Calculated properties

compound  system  theory  remark  atoms-in-molecules (AIM) charge of the reacting Rh atom at the transition state [e]  atoms-in-molecules (AIM) charge of the reacting C atom at the transition state [e]  atoms-in-molecules (AIM) charge of the reacting H atom at the transition state [e]
bare Rh(111) slab  reaction Ru(tmm)(CO)3 → C7H5O3Ru* + H* (by C-H scission; Ru(tmm)(CO)3 = tricarbonyl(trimethylenemethane)ruthenium) at a full inhibitor layer of aniline (bound by aniline → C6H6N* + ½ H2; 3.0 per nm²), less one molecule per cell,, 0.99 nm² cell  r2SCAN+rVV10  r2SCAN+rVV10's magnetism here may be an artefact  0.06  -0.27  0.01